Calculated properties

LDA (VWN) predicts that SrPbBr₃Cl [Pmm2, #25] (remark: doubtful: it includes the strain energy of another functional's geometry) has an energy of mixing from SrPbCl4 and SrPbBr4 in the P4/mmm structure of 9.553 meV/atom.